[a fit to the RPA's screening (on r2SCAN's bands)] YAl(BO₃)₂ (No. 148): inverse screening length μ = 1.50 Å⁻¹
[a fit to the RPA's screening (on r2SCAN's bands)] Ca₃N₂ (No. 167): inverse screening length μ = 1.27 Å⁻¹